Simulation summary

[r2SCAN] V3RuO8 [Pmmm] (remark: doubtful): DOS within ~0.4 eV of E_F = 0.450 states/eV per atom, DOS spin polarization near E_F = 67.49 %, maximum local spin moment = 0.976 Bohr magnetons
[LDA] In5Cl9 [R-3c], under biaxial strain of +2.4% in the (0001) plane, other dimensions fixed: calculated E_g^dir = 2.566 eV
[PBE+D3(BJ)] YLaTe6 [Amm2]: lattice constant a = 4.319 Å, unit-cell edge length b = 4.317 Å, c = 25.64 Å, calculated density = 6.900 g cm⁻³, mean nearest-neighbour (NN) spacing = 3.122 Å, shortest La nearest-neighbour distance = 3.216 Å
[CHGNet 0.3.0 (machine-learned potential)] Ni4FeLa [P-6m2], (11-20)-plane biaxial strain: +2.4%: volume = 14.8 Å3/atom